| Formula | Case | Method | Remark | Quadrupole coupling C_Q of ¹⁷O [MHz] | Field-gradient asymmetry η |
|---|---|---|---|---|---|
| amorphous InGaZnO₄ (a-InGaZnO₄) | O atom (neighbours Ga at 1.85 Å (which has 4 O), Zn at 2.01 Å (4 O), Ga at 2.09 Å (5 O), Zn at 2.21 Å (5 O); 3.75 Å from the defect) at an O vacancy (charge 0; the missing O was bonded to 2 In and 1 Zn; nearest metals In at 1.8 Å, In at 1.8 Å, Zn at 2.9 Å, Zn at 3.4 Å and Ga at 3.6 Å) | LAK on r2SCAN geometries | such values missed their lab check; a learned potential made the glass | -4.23 | 0.64 |